First-principles data

Task: estimate the one-shot HSE06 on r²SCAN+rVV10 orbitals and geometries result for a slab model of the monoclinic ZrO₂ (1̄11) surface (P21/c, free-standing, 6 cation layers) (bare, doped with 1 Ge for Zr per 44 Å² cell, dopants in the second cation layer) (remark: not checked against measurements).
Answer: Ge dissolution energy from rutile-phase GeO₂, with monoclinic ZrO₂ as by-product 1.078 eV per Ge

Task: estimate the r²SCAN+rVV10 result for an unsupported 6-cation-layer (100) slab cleaved from ferroelectric o-Hf₀.₅Zr₀.₅O₂ (Pca21) (polar axis c, Hf and Zr in alternate planes, 1×2 cell, bare, doped with 1 Ge for Hf per 51 Å² cell, dopants in the second cation layer at the face with the lower vacuum level before doping) (remark: not checked against measurements).
Answer: Ge dissolution energy from rutile-phase GeO₂, with monoclinic HfO₂ as by-product -0.067 eV per Ge and doping-induced change in the vacuum-level step (face with the higher undoped vacuum level minus face with the lower) -0.06 eV